Calculated properties

DD-r²SCAN gives the point defect Co_i in monoclinic HfO2 in P21/c, monoclinic (spin magnetic moments of 2 and 1 μB in charge states +1 and 0, respectively, metastable in charge state +1) (remark: such barriers missed their lab check, and real ones can be far lower) a classical electron capture barrier at charge +1 from the configuration coordinate diagram of 0.00 eV and a Marcus activation energy for electron capture by the defect in charge state +1 of 0.00 eV.
HISS predicts that interstitial H next to interstitial O in beta-Si3N4 in P63/m (net spin 1 μB at charge 0 and 0 μB at charge -1, in a metastable form at charge -1) (remark: one charge is never the lowest (negative U); from an extrapolated curve; such barriers missed their lab check, and real ones can be far lower) has a classical barrier for hole capture at charge state -1 (configuration-coordinate diagram) of 0.06 eV.
DFT-r2SCAN gives As_Si–C_Si in Si (total magnetic moment 0 μB for q = +1 and 1 μB for q = 0) (remark: the pair isn't bound at some charges; from an extrapolated curve; such barriers missed their lab check, and real ones can be far lower) a classical electron capture barrier at charge +1 from the configuration coordinate diagram of 0.00 eV, a Marcus activation energy for electron capture by the defect in charge state +1 of 0.00 eV and a non-radiative hole-capture barrier by Marcus theory, starting from charge state 0 of 0.01 eV.
HISS predicts that the point defect Ir_i in GaN (total magnetic moment 1 μB for q = 0 and 0 μB for q = -1) (remark: such barriers missed their lab check, and real ones can be far lower) has a classical electron capture barrier at charge 0 from the configuration coordinate diagram of 0.03 eV, a Marcus activation energy for electron capture by the defect in charge state 0 of 0.04 eV and a non-radiative hole-capture barrier by Marcus theory, starting from charge state -1 of 2.29 eV.